crystal & case & method & remark & result \\
\hline
hydroxylated ($\bar{1}$11) surface of monoclinic ZrO$_{2}$ with 4.5 bridging OH groups per nm² & surface Zr atom (bonded to 6 O, and to O of the adsorbate; 1.5 Å below the adsorbate-free surface's top heavy atom) beside intact adsorbed acetic acid, θ = 0.75 nm⁻² & HSE06 ΔSCF on r2SCAN+rVV10 geometries & its lab check passed, but had no case like this; at best metastable, as a reacted form is lower; a bond of the surface opens; less sure for a transition metal in a compound & Zr 3d5/2 core-level shift with respect to the substrate line 0.11 eV \\
Si(100)-(2×1) with every dimer capped by one OH and one H, the OH groups aligned on one side of the row & Zr atom (bonded to 4 N, and to O of the surface) of intact adsorbed Zr(NMe2)4, θ = 0.85 nm⁻² & HSE06 ΔSCF on r2SCAN+rVV10 geometries & not checked against measurements; at best metastable, as a reacted form is lower; less sure for a transition metal in a compound & core-level Zr 3d5/2 binding-energy shift (relative to Zr bonded to 4 N in gaseous Zr(NMe2)4) -0.51 eV \\
gaseous tetrakis(dimethylamido)zirconium (Zr(NMe2)4) & Zr atom (bonded to 4 N), isolated molecule & r2SCAN ΔSCF on r2SCAN+rVV10 geometries & its lab check passed, but lacked some of these elements; less sure for a transition metal in a compound & zirconium 3d5/2 core-electron binding energy shift (ΔCEBE) from Zr bonded to 4 Cl in gaseous ZrCl$_{4}$ -4.13 eV; initial-state part of BE(Zr 3d5/2) − BE(3d5/2 of Zr bonded to 4 Cl in ZrCl$_{4}$ gas) -3.69 eV; final-state contribution to the Zr 3d5/2 core-level shift relative to Zr bonded to 4 Cl in gas-phase ZrCl$_{4}$ -0.44 eV \\
dried amorphous SiO$_{2}$ surface with strained, exposed Si and a free OH density of 1.4 nm⁻² & Zr atom (in C9H17N2Zr; bonded to 2 N and 5 C, and to O of the surface) of reacted ZrCp(NMe2)3 (split into C9H17N2Zr (on O) and C2H6N (on Si)), θ = 0.69 nm⁻² & HSE06 ΔSCF on r2SCAN+rVV10 geometries & not checked against measurements; one small patch, and a learned potential made the glass; the surface is metastable, as it has a lower form; other products may be lower; less sure for a transition metal in a compound & core-level Zr 3d5/2 binding-energy shift (relative to Zr bonded to 3 N and 5 C in gaseous ZrCp(NMe2)3) 0.59 eV \\
hydroxylated α-Al2O3(0001), with 15.3 bridging OH per nm² & Zr atom (bonded to 4 Br, and to 3 O of the surface) of intact adsorbed ZrBr4, coverage 0.73 per nm² & HSE06 ΔSCF on r2SCAN+rVV10 geometries & not checked against measurements; less sure for a transition metal in a compound & zirconium 3d5/2 core-electron binding energy shift (ΔCEBE) from Zr bonded to 4 Br in gaseous ZrBr$_{4}$ -2.44 eV \\
clean (111) surface of iridium & Zr atom (in C9H17N2Zr; bonded to 2 N and 5 C, and to 3 Ir of the surface) of reacted ZrCp(NMe2)3 (split into C9H17N2Zr (on Ir) and C2H6N (on Ir)), θ = 0.98 nm⁻² & RPBE ΔSCF on r2SCAN+rVV10 geometries & not checked against measurements; other products may be lower; less sure for a transition metal in a compound & core-level Zr 3d5/2 binding-energy shift (relative to Zr bonded to 3 N and 5 C in gaseous ZrCp(NMe2)3, after adding the adsorbate-free surface's work function) 0.06 eV \\
half-monolayer (2×1) phase of O in triply coordinated sites on Mo(110) & Zr atom (bonded to 4 N, and to 2 O of the surface) of intact adsorbed Zr(NMe2)4, θ = 0.89 nm⁻² & r2SCAN ΔSCF on r2SCAN+rVV10 geometries & not checked against measurements; partly dissociated, with a bond stretched by over 18%; less sure for a transition metal in a compound & core-level Zr 3d5/2 binding-energy shift (relative to Zr bonded to 4 N in gaseous Zr(NMe2)4, after adding the adsorbate-free surface's work function) 0.70 eV; initial-state part of the Zr 3d5/2 shift (relative to Zr bonded to 4 N in gaseous Zr(NMe2)4, after adding the adsorbate-free surface's work function) 2.74 eV; final-state (screening) part of the Zr 3d5/2 shift (relative to Zr bonded to 4 N in gaseous Zr(NMe2)4, after adding the adsorbate-free surface's work function) -2.04 eV \\
adsorbate-free (111) surface of CoSi$_{2}$ with Si/Co/Si as its top three atomic layers & Zr atom (bonded to 4 N, and to 3 Co of the surface) of intact adsorbed Zr(NEtMe)4, θ = 0.91 nm⁻² & RPBE ΔSCF on r2SCAN+rVV10 geometries & not checked against measurements; less sure for a transition metal in a compound & core-level Zr 3d5/2 binding-energy shift (relative to Zr bonded to 4 N in gaseous Zr(NEtMe)4, after adding the adsorbate-free surface's work function) 0.48 eV \\
Ru(0001)-p(2×2)-O (θ = 1/4, hcp sites) & Zr atom (bonded to 3 N and 5 C, and to O of the surface) of intact adsorbed ZrCp(NMe2)3, θ = 0.99 nm⁻² & r2SCAN ΔSCF on r2SCAN+rVV10 geometries & not checked against measurements; less sure for a transition metal in a compound & core-level Zr 3d5/2 binding-energy shift (relative to Zr bonded to 3 N and 5 C in gaseous ZrCp(NMe2)3, after adding the adsorbate-free surface's work function) 0.38 eV; initial-state part of the Zr 3d5/2 shift (relative to Zr bonded to 3 N and 5 C in gaseous ZrCp(NMe2)3, after adding the adsorbate-free surface's work function) 2.24 eV; final-state (screening) part of the Zr 3d5/2 shift (relative to Zr bonded to 3 N and 5 C in gaseous ZrCp(NMe2)3, after adding the adsorbate-free surface's work function) -1.86 eV \\
gaseous tetraethoxozirconium (Zr(OEt)4) & Zr atom (bonded to 4 O), free molecule & r2SCAN ΔSCF on r2SCAN+rVV10 geometries & its lab check passed, but lacked some of these elements; less sure for a transition metal in a compound & zirconium 3d5/2 core-electron binding energy shift (ΔCEBE) from Zr bonded to 4 Cl in gaseous ZrCl$_{4}$ -2.63 eV; initial-state part of BE(Zr 3d5/2) − BE(3d5/2 of Zr bonded to 4 Cl in ZrCl$_{4}$ gas) -2.82 eV; final-state contribution to the Zr 3d5/2 core-level shift relative to Zr bonded to 4 Cl in gas-phase ZrCl$_{4}$ 0.19 eV \\
bare MgO(100) & Zr atom (bonded to 4 N, and to O of the surface) of intact adsorbed Zr(NEtMe)4, coverage 0.71 per nm² & PBEsol ΔSCF on r2SCAN+rVV10 geometries & not checked against measurements; less sure for a transition metal in a compound & core-level Zr 3d5/2 binding-energy shift (relative to Zr bonded to 4 N in gaseous Zr(NEtMe)4) -0.01 eV \\
hydroxylated ($\bar{1}$11) surface of monoclinic HfO$_{2}$ with 2.3 terminal and 2.3 bridging OH groups per nm² & Zr atom (bonded to 3 N and 5 C) of intact adsorbed ZrCp(NMe2)3, θ = 0.76 nm⁻² & HSE06 ΔSCF on r2SCAN+rVV10 geometries & not checked against measurements; less sure for a transition metal in a compound & core-level Zr 3d5/2 binding-energy shift (relative to Zr bonded to 3 N and 5 C in gaseous ZrCp(NMe2)3) 0.73 eV \\
β-Si3N4(0001) with 6.0 NH2 and 6.0 NH per nm² & Zr atom (bonded to 4 Cl, and to N of the surface) of intact adsorbed ZrCl4, coverage 0.67 per nm² & PBEsol ΔSCF on r2SCAN+rVV10 geometries & not checked against measurements; less sure, as electrons probably drifted into a level that the hole pulls down; less sure for a transition metal in a compound & zirconium 3d5/2 core-electron binding energy shift (ΔCEBE) from Zr bonded to 4 Cl in gaseous ZrCl$_{4}$ -2.76 eV \\